Computed values

| crystal | system | method | remark | BE(Hf 4f7/2) relative to E_vac of the surface prior to adsorption (single-line experimental calibration) [eV] |
|---|---|---|---|---|
| fluorinated monoclinic HfO2(-111), with 18.3 F per nm² | surface Hf atom (bonded to 4 F and 4 O; 2.2 Å below the adsorbate-free surface's top heavy atom) beside intact adsorbed MoF6, coverage 0.76 per nm² | HSE06 ΔSCF on r²SCAN+rVV10 geometries | its lab check passed, but had no case like this; the surface is metastable, as it has a lower form; its calibration, in a metal, may not carry over; a bond of the surface opens; less sure for a transition metal in a compound | 24.94 |